{"formula": "NbS2Br2", "sg": "No. 12", "xc": "rev-vdW-DF2", "calculated bandgap energy [eV]": 1.30}
{"formula": "CrCdSTe", "sg": "P3m1", "case": "(11-20) surface, 3.8 Å film", "xc": "DFT-PBEsol", "E_vac − E_CBM [eV]": 4.29}
{"formula": "BaTiO3", "sg": "No. 20", "case": "neutral O monovacancy (VO) (site 4 of 5), 30-atom simulation cell, with respect to the elemental phases", "xc": "DFT-PBEsol", "E_f [eV]": 5.48}
{"formula": "Sc2Se3 (010)", "sg": "No. 62", "case": "7.6 Å thick film", "xc": "PW91", "remark": "doubtful: it includes the strain energy of another functional's geometry", "surface energy γ [J/m2]": 0.33}
{"formula": "NiSi2", "sg": "Fm-3m", "case": "(110) surface, 7.7 Å film", "xc": "DFT-r2SCAN", "remark": "doubtful: it includes the strain energy of another functional's geometry", "surface energy γ [J/m2]": 1.27}
{"formula": "Bi2Sb2S3Te3", "case": "2D sheet", "xc": "DFT-PBE", "unit cell dimension a [Å]": 4.165, "lattice parameter b [Å]": 7.253, "thickness t measured between outermost atomic centres [Å]": 7.413}
{"formula": "YIn3N4", "sg": "No. 221", "xc": "DFT-r2SCAN", "DOS within ~0.4 eV of E_F [states/eV per atom]": 0.009}
{"formula": "SiSe2", "sg": "No. 15", "case": "Br substituting for Se (BrSe), site fraction 1/24", "xc": "DFT (LDA)", "calculated widest band gap in the vicinity of the Fermi level [eV]": 1.278, "calculated energy gap between occupied and unoccupied states [eV]": 0.000, "experiment": "undoped SiSe2 (phase not stated): band gap 2.4 eV"}